First-principles data

Na3LiC2O6 [Cm] by DFT (PBE) (remark: doubtful: the cell and its end members may not have kept one structure) → ΔH_mix relative to Na2CO3 (C2/m) and Li2CO3 (C2/m) 19.91 meV atom⁻¹